AuNpO₅ (C2/m) / r²SCAN / electron density of states mass 8.4 m_e / effective density of conduction states at 300 K 6.1e+20 per cm³ / distance to the next conduction band 0.02 eV / hole mass 1.4 m_e / hole density of states mass 4.4 m_e / effective density of valence states at 300 K 2.3e+20 per cm³
ZnMnGa₄Se₈ (C2) / r²SCAN+rVV10 shifted to the HSE06 gap / calculated onset above band gap 0.07 eV / onset of direct absorption at 10 per μm 3.28 eV / direct absorption at 589 nm 0.00 per μm / efficiency of an ideal solar cell 0.5 μm thick by direct absorption 9.2 %
Sr₂Ag₆Al₃ (R-3c) / r²SCAN / plasma frequency 2.95 eV / rms Fermi velocity 4.61 ×10⁵ m/s / resistivity times mean free path 28.4 ×10⁻¹⁶ Ω m² / lowest plasma frequency 2.80 eV / highest plasma frequency 3.02 eV / resistivity times mean free path along best axis 27.8 ×10⁻¹⁶ Ω m²
RbNa2ScCl6 (C2) / r²SCAN+rVV10 / volume 30.1 Å³ per atom
Ru₂GaGe (Fm-3m) / r²SCAN / states at the Fermi level per eV per atom of its element (Ru 4d) 0.76 / states at the Fermi level per eV per atom of its element (Ga 4s) 0.044 / states at the Fermi level per eV per atom of its element (Ga 4p) 0.11 / states at the Fermi level per eV per atom of its element (Ge 4s) 0.054 / states at the Fermi level per eV per atom of its element (Ge 4p) 0.095
EuCu2Si2 (I4/mmm) / r²SCAN / calculated band gap 0.00 eV
C₁₅H₁₅Hf (P6₃/m) / r²SCAN+rVV10 / other spins edge below the valence band top 0.92 eV / other spins edge above the conduction band bottom 1.16 eV
TiNb₃Ru₄ (P4/mmm) / r²SCAN / field gradient Vzz (Ti) -0.29 ×10²¹ V/m² / field gradient's asymmetry (Ti) 0.00 / quadrupole coupling size (Ti) 1.73 MHz / highest NQR line (Ti) 0.371 MHz
Fr₂HfTe₃O₁₂ (R-3m) / r²SCAN shifted to the HSE06 gap / refractive index at long wavelengths 1.89 / electronic permittivity 3.59 / refractive index at 589 nm 1.93 / birefringence at long wavelengths 0.041 / birefringence at 589 nm 0.047 / Abbe number 32
CaLa₃Al₈ (R3m) / r²SCAN / energy of formation -0.49 eV per atom
La₄N₃F (Cmmm) / r²SCAN / states at the Fermi level 0.34 per eV per atom
Sr₃Ga₂Si₃ (Cmcm) / r²SCAN / states at the Fermi level per eV per atom of its element (Sr 4d) 0.47 / states at the Fermi level per eV per atom of its element (Ga 4s) 0.049 / states at the Fermi level per eV per atom of its element (Ga 4p) 0.33 / states at the Fermi level per eV per atom of its element (Si 3p) 0.36
C4H12N6O3 (P-1) / r²SCAN+rVV10 / electron density of states mass 13 m_e / effective density of conduction states at 300 K 1.2e+21 per cm³ / distance to the next conduction band 0.00 eV / hole mass 5.1 m_e / hole density of states mass 4.9 m_e / effective density of valence states at 300 K 2.7e+20 per cm³
Pd₈Si₂As (C2/m) / r²SCAN / states at the Fermi level per eV per atom of its element (Pd 4d) 0.24 / states at the Fermi level per eV per atom of its element (Si 3p) 0.34 / states at the Fermi level per eV per atom of its element (As 4s) 0.074 / states at the Fermi level per eV per atom of its element (As 4p) 0.43
Ni(SeO₃)₂ (P2₁/c) / r²SCAN+U / elastic constant (C44) 67.4 GPa / elastic constant (C55) 46.2 GPa / elastic constant (C66) 30.9 GPa / elastic constant (C15) 9.0 GPa / elastic constant (C25) 2.9 GPa / elastic constant (C35) 3.0 GPa
CeCo₉Si₄ (I4/mcm) / r²SCAN / bulk modulus 194 GPa
Sc₃Rh₅ (Cmmm) / r²SCAN / plasma frequency 4.20 eV / rms Fermi velocity 3.75 ×10⁵ m/s / resistivity times mean free path 11.7 ×10⁻¹⁶ Ω m² / lowest plasma frequency 3.67 eV / highest plasma frequency 4.76 eV / resistivity times mean free path along best axis 9.19 ×10⁻¹⁶ Ω m²
Mg2VCo5B2 (P4/mbm) / r²SCAN / states at the Fermi level 0.25 per eV per atom
LiMn4O8 (P212121) / r²SCAN+U / energy of formation -1.93 eV per atom
CuMnSbS4 (Imma) / r²SCAN / electrons per atom (filled shells, Cu 3d) 9.7 / band centre from the Fermi level (filled shells, Cu 3d) -2.35 eV / electrons per atom (filled shells, Mn 3d) 5.3 / band centre from the Fermi level (filled shells, Mn 3d) -3.37 eV / electrons per atom (filled shells, Sb 5s) 1.7 / band centre from the Fermi level (filled shells, Sb 5s) -9.82 eV
ZrPd₃Zn₂ (P-3m1) / r²SCAN / width of hyperbolic range 0.00 eV / mean interband ε2 from 800 to 2500 nm 37
Ag3Ni(PO4)2 (C2/m) / HSE06 / calculated band gap 0.00 eV
La₃ZnN (Pnma) / r²SCAN+rVV10 / mean Bader basin volume (La) 25.8 Å³ / mean Bader basin volume (Zn) 34.9 Å³ / mean Bader basin volume (N) 15.2 Å³
Tl₃VBr₇ (C2) / r²SCAN+U+rVV10 / magnetisation 0.036 T / spin polarisation at Fermi level 14 %
Eu3TaAs3O (Pnma) / r²SCAN+rVV10 / states at the Fermi level 0.14 per eV per atom
Fe3Rh3Ir2 (Pmmm) / r²SCAN / plasma frequency 3.60 eV / rms Fermi velocity 3.00 ×10⁵ m/s / resistivity times mean free path 12.7 ×10⁻¹⁶ Ω m² / lowest plasma frequency 2.99 eV / highest plasma frequency 3.91 eV / resistivity times mean free path along best axis 11.4 ×10⁻¹⁶ Ω m²
Li₃RhH₄ (Cmcm) / r²SCAN / bulk modulus 42 GPa
Na₄Sc₃InS₈ (R-3m) / r²SCAN shifted to the HSE06 gap / refractive index at long wavelengths 2.36 / electronic permittivity 5.56 / refractive index at 589 nm 2.53 / birefringence at long wavelengths 0.174 / birefringence at 589 nm 0.263 / onset of direct absorption at 1 per μm 2.40 eV
TiVTc2 (Fm-3m) / r²SCAN / energy of formation -0.50 eV per atom
UI2Br2 (C2/c) / r²SCAN+rVV10 / effective density of valence states at 300 K 3.9e+20 per cm³ / distance to the next valence band of its spin 0.00 eV / distance to the valence top of the other spin 0.42 eV
Ba6Cu2Sn7 (C2/m) / r²SCAN / energy of formation -0.61 eV per atom
BaAg₂BiSb (P4/nmm) / r²SCAN+rVV10 / electrons per atom (filled shells, Ba 5p) 6.0 / band centre from the Fermi level (filled shells, Ba 5p) -13.85 eV / electrons per atom (filled shells, Ag 4d) 9.8 / band centre from the Fermi level (filled shells, Ag 4d) -4.88 eV / electrons per atom (filled shells, Bi 6s) 1.9 / band centre from the Fermi level (filled shells, Bi 6s) -10.95 eV